Pbcn TiO2 (100) slab model (α-PbO2 prototype, 6 cation layers, no substrate), 1 adsorbed H2O per face per 27 Å² surface unit cell, indices based on a 4.5 × 5.5 × 4.9 Å unit cell
functional: r²SCAN+rVV10
remark: not checked against measurements
surface stress component parallel to the 4.88 Å lattice vector (positive = tensile): -3.29 N/m
surface stress ⊥ 4.88 Å cell edge (+ tensile, − compressive): -0.80 N/m
magnitude of the surface stress fxy (x along the 4.88 Å cell edge): 0.29 N/m